When a Ga atom (bonded to 4 O; 3.94 Å from the defect) at an O vacancy holding one H (charge -1; as H on metal; the missing O was bonded to 1 In and 2 Ga; nearest metals Ga at 1.8 Å, Ga at 2.0 Å, Ga at 2.8 Å, In at 3.0 Å and Zn at 3.3 Å) in amorphous oxide with a metal composition of In:Ga:Zn = 1:3:2 is calculated with DFT-r2SCAN (remark: not checked against measurements; a learned potential made the glass; metals trap two of the electrons, and in HSE06 such forms are almost never as stable as charge +1; includes a lasting rearrangement of the glass; without the cell's charged background, about 0.2 eV higher per unit of positive charge; with the core hole its sign may differ), the initial-state Ga 1s binding-energy shift (relative to its element's mean in the defect-free film) is 0.20 eV and the initial-state Ga 1s binding-energy shift (relative to the same atom without the defect) is -0.15 eV.

We ran transition-state theory on HSE06-D3(BJ)//r²SCAN+rVV10 on MoCl5 adsorbed on a full inhibitor layer of hexafluoroacetylacetone (enol) (bound by Hhfac + NH2* → C5HO2F6* + NH3; 1.7 per nm²) on NH2/NH-terminated amorphous Si3N4 (4.3 NH2/nm², 4.3 NH/nm²) (1.16 nm² cell) (remark: not checked against measurements; its electronic state is in doubt; one patch of a glass that a learned potential made; the slab has a lower form; with estimated vibrations) and found that its log10 of the rate constant of molecular desorption in s⁻¹ (250 °C) is 13.0.